DFT results

We ran r2SCAN+rVV10 on the etch step (*Si)SiCl3 + HCl(g) → *SiH + SiCl4(g) (HCl breaking the last Si-Si back bond; once the site has reacted with 2 HCl) on dimer-reconstructed Si(100)-(2×1) surface with each dimer atom capped by one Cl (1.18 nm² slab cell) (remark: this method missed its lab check on barriers; a higher saddle may lie on the way; a lower path may exist; includes the strain of a crowded layer; other bonds change too) and found that its ΔE‡ relative to the adsorbed state is 1.73 eV, its ETS relative to the separated reactants is 1.56 eV, its reverse barrier from the adsorbed products is 3.51 eV and its maximum energy climb along the path through desorption, from any state to a later one is 1.73 eV.
When the reaction MoO(EtCp)* → Mo(EtCp)* + O* on Mo(110) is calculated with rev-vdW-DF2 (remark: this method puts whole depositions too far uphill), the ΔrE for separately adsorbed species is -0.01 eV.
We ran ωB97X-D3(BJ) on the reactant complex of the gas-phase ligand exchange WO2Cl2 + SiH3N(CH3)2 → WO2(N(CH3)2)Cl + SiH3Cl (spin-zero state) and found that its length of the W–Cl bond that is cleaved in the reaction is 2.36 angstrom, its Mayer bond order of the W–Cl bond broken in the reaction is 0.88, its length of the Si–N bond that is cleaved in the reaction is 1.81 angstrom, its Mayer bond order of the Si–N bond broken in the reaction is 0.82, its W–N separation for the bond created by the reaction is 2.28 angstrom and its W-N MBO (bond formed on reaction) is 0.46.
We ran rev-vdW-DF2 on atomic C adsorbed on Si-terminated hexagonal MoSi2(10-11) and found that its minimum adsorbate–surface C–Si distance is 1.85 angstrom and its minimum adsorbate–surface C–Mo distance is 2.30 angstrom.
We ran RPBE//r2SCAN+rVV10 on the reaction AsH3(g) → AsH2* + H* (dissociative adsorption; AsH2 goes to the Ga atom and H to the As atom) at a threefold atom at the trench's edge and the dimer atom that it bears (bare Ga and bare As) on clean GaAs(001) beta2(2x4) (in-plane supercell area 2.55 nm²) (remark: not checked against measurements) and found that its binding energy before reaction (negative if bound) is -0.04 eV and its reaction energy relative to the separated reactants is -0.29 eV.
When a C atom (in C2H5O2; bonded to H, 2 O and C) of reacted acetic acid (turned into C2H5O2 (with H from the slab, on Si)) on H-terminated Si₀.₅Ge₀.₅(100)-(2×1) (one H per dimer atom) (θ = 0.82 nm⁻²) is calculated with r2SCAN+rVV10 (remark: one random arrangement of the alloy; other products may be lower), the d(C–H) is 1.10 angstrom, the smallest bond length d(C–O) is 1.41 angstrom, the d_max(C–O) is 1.42 angstrom, the length of the C–C bond is 1.51 angstrom and the vertical offset Δz from the highest non-H atom of the pre-adsorption surface is 1.8 angstrom.
When P on N's site in β-Si3N4 (space group P63/m) (6h N site, charge +1, 1 unpaired electron, no free-carrier scattering, 1e20 defects/cm³) is calculated with HSE06 (partly with r2SCAN force constants) + T-matrix and Boltzmann transport (remark: the same calculation in r2SCAN missed its lab check on dopants that give free carriers; the defect's scattering is probably a little low; leaves out scattering by the defect's spin or reorientation; this method makes the pure crystal's conductivity far too high), the mean defect scattering rate of 2 THz phonons is 3.6 ns⁻¹, the mean defect scattering rate of 3 THz phonons is 330 ns⁻¹, the mean defect scattering rate of 4 THz phonons is 180 ns⁻¹, the mean defect scattering rate of 6 THz phonons is 94 ns⁻¹, the mean defect scattering rate of 8 THz phonons is 120 ns⁻¹ and the mean defect scattering rate of 12 THz phonons is 130 ns⁻¹.
When a C atom (bonded to 3 H and C; C-C 1.52 Å) of intact adsorbed AlMe2(OiPr) on bare a-InGaZnO₄ (θ = 0.86 nm⁻²) is calculated with HSE06 ΔSCF on r2SCAN+rVV10 geometries (remark: its lab check passed, but had no case like this; one small patch, and a learned potential made the glass), the C 1s XPS peak position on a binding-energy scale zeroed at the adsorbate-free surface's vacuum level and calibrated with one measured line is 290.06 eV.
We ran r2SCAN on Ba on Al's site in α-Al2O3 (space group R-3c) (charge -1, Ba relaxed off the site) and found that its d(Ba–O) for the 3 closest O neighboring Ba or its starting site is 2.23 angstrom, its Ba–O stretching force constant for the 3 nearest O atoms among the neighbors of Ba and of its initial site is 14.1 eV/Å², its barium–oxygen separation for the 4th to 6th nearest O atoms in the combined coordination environment of Ba and its original site is 2.58 angstrom and its stretching constant k(Ba–O) for the 4th–6th nearest O among atoms neighboring Ba or its starting site is 3.3 eV/Å².
When interstitial P in zinc-blende GaP (space group F-43m) (charge 0, spin 1/2, about Cs symmetry, nucleus: Ga with 4 P at 2.24 to 2.40 Å, 2.24 Å from the atom with the most spin) is calculated with DD-PBE0 on HSE06 geometries, the integrated spin magnetization in the atom's Voronoi volume is 0.012 electrons.
We ran r2SCAN on an Al atom inserted into amorphous Y₂O₃ (charge state +3, ground-state site in each structural model, averaged over models) (remark: a learned potential made the glass) and found that its net Bader charge of Al is 2.56 e and its total spin moment M_tot is 0 μB.
We ran transition-state theory on optB88-vdW//r2SCAN+rVV10 (no better than guessing on published processes) on the initial uptake of tricarbonyl(trimethylenemethane)ruthenium after the inhibitor aniline (100 Pa; a full layer wherever it stays) on bare Ru(0001) versus amorphous SiO2 with 4.1 Si-CH3 per nm² (precursor pressure of 10 Pa) (remark: r2SCAN+rVV10 missed its lab check on sticking probabilities; first steps on ideal surfaces, not a film's selectivity; one patch of a glass that a learned potential made; the slab may have a lower form; this approach missed its lab check on selectivity; uptake on Ru(0001) may be too high; uptake on methylated SiO2 is rough) and found that its log10 of the uptake rate on Ru(0001) over that on methylated SiO2 (150 °C) is 15.5, its log10 of the uptake rate on Ru(0001) over that on methylated SiO2 (250 °C) is 12.9 and its log10 of the uptake rate on Ru(0001) over that on methylated SiO2 (350 °C) is 11.2.